First-principles data

crystal & theory & remark & result \\
\hline
amorphous Sn49In35Ge16 oxide & r²SCAN+rVV10 & a learned potential made the glass; this method failed its lab check; its conductivities tend to be low & Allen-Feldman thermal conductivity at 600 K 0.903 W/(m·K) \\
a-Al$_{0.89}$La$_{0.11}$O$_x$N$_y$ (N/(N+O) = 0.43) & r²SCAN+rVV10 & a learned potential made the glass; this method failed its lab check; its conductivities tend to be low & Allen-Feldman thermal conductivity at 100 K 0.443 W/(m·K); Allen-Feldman thermal conductivity at 150 K 0.717 W/(m·K); Allen-Feldman thermal conductivity at 200 K 0.928 W/(m·K); Allen-Feldman thermal conductivity at 250 K 1.08 W/(m·K); Allen-Feldman thermal conductivity at 400 K 1.34 W/(m·K); Allen-Feldman thermal conductivity at 500 K 1.42 W/(m·K) \\
a-Si$_{0.37}$Sr$_{0.37}$Al$_{0.26}$O$_{1.5}$ & r²SCAN+rVV10 & a learned potential made the glass; this method failed its lab check; its conductivities tend to be low & Allen-Feldman thermal conductivity at 600 K 0.764 W/(m·K) \\
a-In$_{0.5}$Al$_{0.27}$Sn$_{0.23}$O$_{1.615}$ & r²SCAN+rVV10 & a learned potential made the glass; this method failed its lab check; its conductivities tend to be low & Allen-Feldman thermal conductivity at 600 K 0.900 W/(m·K) \\
a-Ga$_{28}$Sb$_{12}$Se$_{60}$ & r²SCAN+rVV10 & a learned potential made the glass; this method failed its lab check; its conductivities tend to be low & Allen-Feldman thermal conductivity at 100 K 0.166 W/(m·K); Allen-Feldman thermal conductivity at 150 K 0.180 W/(m·K); Allen-Feldman thermal conductivity at 200 K 0.186 W/(m·K); Allen-Feldman thermal conductivity at 250 K 0.189 W/(m·K); Allen-Feldman thermal conductivity at 400 K 0.193 W/(m·K); Allen-Feldman thermal conductivity at 500 K 0.194 W/(m·K) \\
a-Si$_{0.74}$Y$_{0.26}$O$_{1.87}$ & r²SCAN+rVV10 & a learned potential made the glass; this method failed its lab check; its conductivities tend to be low & Allen-Feldman thermal conductivity at 100 K 0.395 W/(m·K); Allen-Feldman thermal conductivity at 150 K 0.533 W/(m·K); Allen-Feldman thermal conductivity at 200 K 0.628 W/(m·K); Allen-Feldman thermal conductivity at 250 K 0.697 W/(m·K); Allen-Feldman thermal conductivity at 400 K 0.820 W/(m·K); Allen-Feldman thermal conductivity at 500 K 0.865 W/(m·K) \\
amorphous Si61Al15Mg13Zr11 oxynitride with 45% N & r²SCAN+rVV10 & a learned potential made the glass; this method failed its lab check; its conductivities tend to be low & Allen-Feldman thermal conductivity at 100 K 0.452 W/(m·K); Allen-Feldman thermal conductivity at 150 K 0.685 W/(m·K); Allen-Feldman thermal conductivity at 200 K 0.857 W/(m·K); Allen-Feldman thermal conductivity at 250 K 0.983 W/(m·K); Allen-Feldman thermal conductivity at 400 K 1.20 W/(m·K); Allen-Feldman thermal conductivity at 500 K 1.28 W/(m·K) \\
a-As$_{21}$In$_{17}$S$_6$Se$_{56}$ & r²SCAN+rVV10 & a learned potential made the glass; this method failed its lab check; its conductivities tend to be low & Allen-Feldman thermal conductivity at 600 K 0.168 W/(m·K) \\
a-In$_{0.61}$Zn$_{0.3}$Sn$_{0.09}$O$_{1.395}$ & r²SCAN+rVV10 & a learned potential made the glass; this method failed its lab check; its conductivities tend to be low & Allen-Feldman thermal conductivity at 100 K 0.461 W/(m·K); Allen-Feldman thermal conductivity at 150 K 0.601 W/(m·K); Allen-Feldman thermal conductivity at 200 K 0.696 W/(m·K); Allen-Feldman thermal conductivity at 250 K 0.760 W/(m·K); Allen-Feldman thermal conductivity at 400 K 0.855 W/(m·K); Allen-Feldman thermal conductivity at 500 K 0.883 W/(m·K) \\
a-In$_{0.91}$Hf$_{0.09}$O$_{1.545}$ & r²SCAN+rVV10 & a learned potential made the glass; this method failed its lab check; its conductivities tend to be low & Allen-Feldman thermal conductivity at 100 K 0.458 W/(m·K); Allen-Feldman thermal conductivity at 150 K 0.604 W/(m·K); Allen-Feldman thermal conductivity at 200 K 0.706 W/(m·K); Allen-Feldman thermal conductivity at 250 K 0.775 W/(m·K); Allen-Feldman thermal conductivity at 400 K 0.878 W/(m·K); Allen-Feldman thermal conductivity at 500 K 0.908 W/(m·K) \\
a-Hf$_{0.85}$Ta$_{0.09}$Si$_{0.06}$O$_{2.045}$ & r²SCAN+rVV10 & a learned potential made the glass; this method failed its lab check; its conductivities tend to be low & Allen-Feldman thermal conductivity at 600 K 1.00 W/(m·K) \\
a-In$_{0.89}$W$_{0.11}$O$_{1.665}$ & r²SCAN+rVV10 & a learned potential made the glass; this method failed its lab check; its conductivities tend to be low & Allen-Feldman thermal conductivity at 600 K 0.855 W/(m·K) \\